| Crystal | Symmetry | System | Functional | Remark | Result |
|---|---|---|---|---|---|
| BaLi2Si | Pmmn | - | PBE+D3 | doubtful: it includes the strain energy of another functional's geometry | ΔH_f -0.3 eV atom⁻¹ |
| GeNiPtRu2Si3 | Pm | 2:2 superlattice | DFT-PBE | - | ΔH_f -0.5 eV atom⁻¹ |
| AsBaBr | Cc | - | WC | - | calculated band gap 0.0 eV |
| AsGaInP | P-4m2 | 2:2 superlattice | DFT (r2SCAN) | - | mean atomic volume 24 Å3/atom |
| Cd3S2Se2Te2Zn3 | Pm | 1:1 superlattice | PET-OMat-S (machine-learned potential) | - | mean atomic volume 27 Å3/atom |
| Al2GeI2 | - | 2D slab, bilayer, one layer rotated by 180°, I directly above I | PBE+D3(BJ) | - | N(E) within ~0.2 eV of E_F 0.213 states/eV per atom; interlayer binding energy E_b of the two sheets 0.190 J m-2 |
| TaNbPSbS2 | Pm | 2 + 2 superlattice | PET-OMAD-S (machine-learned potential) | - | B_0 90 GPa |
| Al2Ga2NP3 | Amm2 | 1:1 superlattice | DFT (LDA) | - | average distance from Al to the nearest atom 1.929 Å |
| InS | - | 2D slab, bilayer, 180° twist, S above a hollow site | PBEsol+D3 | - | CBM depth below vacuum 5.0 eV |
| GeS4Sb2 | - | 2D slab, double layer, interlayer rotation 180°, S over a subsurface S site | DFT (LDA) | doubtful | WF 5.0 eV |
| N3NbTiZr | P3m1 | - | DFT (r2SCAN) | - | N(E) within ~0.4 eV of E_F 0.390 states/eV per atom |
| Se2Ti | - | 2D slab, bilayer, 180° twist, Se on top of Ti | PBE+D3(BJ) | - | unit-cell parameter a 3.475 Å; mean nearest-neighbor separation 2.545 Å; thickness excluding van der Waals radii 9.223 Å; center-to-center interlayer distance 6.084 Å |
| ClY | - | 2D slab, parallel bilayer, Cl-on-Y stacking | vdW-DF2 | - | interlayer binding energy E_b of the two sheets 0.295 J m-2 |
| GaSSbSe2 | - | 2D slab, bilayer, 180° twist, Se on top of Sb | PBE+D3(BJ) | doubtful | ionisation energy 5.3 eV |
| SbSnTa6 | Pm-3 | 1:1 superlattice | SCAN | doubtful | N(E) within ~0.4 eV of E_F 0.633 states/eV per atom |
| CoFe2NRh | P4/mmm | 1:1 superlattice | DFT-PBEsol | doubtful: it includes the strain energy of another functional's geometry | ΔH_f 0.0 eV atom⁻¹ |
| inverse perovskite CInTi3 | - | - | DFT-PBEsol | - | ΔH_f -0.6 eV atom⁻¹ |
| CoCu2Sn | Cmcm | - | DFT (LDA) | doubtful | magnetic moment per atom 0.1 μ_B/atom |
| C15 HfNi2 | Fd-3m | - | DFT (r2SCAN) | - | N(E) within ~0.4 eV of E_F 0.672 states/eV per atom |
| GeSiTiZr | P21 | 2:2 superlattice | PET-OMat-S (machine-learned potential) | - | mean atomic volume 17 Å3/atom |
| Ge3Se4Sn | Pm | - | DFT-PBEsol | - | mean atomic volume 23 Å3/atom |
| CoFeMnNi2 | Pm | 1:1 superlattice | MACE-MPA-0 (machine-learned potential) | - | B_0 148 GPa |
| Ge2PdPt | Pmc21 | - | DFT-PBEsol | - | mass density 11.58 g/cm^3; mean nearest-neighbor separation 2.484 Å; unit-cell parameter a 3.647 Å; cell length b 6.145 Å; length of lattice vector c 5.716 Å; average distance d_avg from Pt to the 6 nearest atoms 2.577 Å |
| Ga2SeS | - | sheet, two layers, turned 180°, S over a hollow | PBE+D3(BJ) | doubtful | CBM depth below vacuum 3.8 eV |
| Al4Cu2NbTi | P-4m2 | - | PET-OMAD-S (machine-learned potential) | - | Hill shear modulus 54.26 GPa; polycrystalline Young's modulus (Hill) 142.7 GPa; elastic constant C11 178.2 GPa; elastic constant C12 123.3 GPa; elastic constant C13 81.63 GPa; elastic constant C33 226.0 GPa |
| Co2Cu4NiPt | P4mm | 2:2 superlattice | DFT-PBE | - | ΔH_f 0.0 eV atom⁻¹ |
| PdRh | R-3m | 2:2 superlattice | DFT-PBEsol | - | mean atomic volume 14 Å3/atom |
| Ge3Ni4Si | Pm | - | DFT-PBEsol | - | N(E) within ~0.4 eV of E_F 0.300 states/eV per atom |
| HfSSe | P3m1 | - | PBE+D3(BJ) | - | ΔH_f -1.5 eV atom⁻¹ |
| BaMoO6SrZn | F-43m | 1:1 superlattice | PET-OMAD-S+D3(BJ) (machine-learned potential) | - | B_0 152 GPa |
| AgAuBa2Bi2 | P-6m2 | 1:1 superlattice | PET-OMAD-S (machine-learned potential) | - | B_0 39 GPa |
| RbNaLi2Se4 | P-6m2 | 1 + 1 superlattice | DFT-PBEsol | - | direction-averaged hole mass m_h (harmonic mean) 0.830 m₀ |